First-principles data

Zr2Al (I4/mcm) by PET-OMat-S (machine-learned potential) → mean atomic volume 21 Å3/atom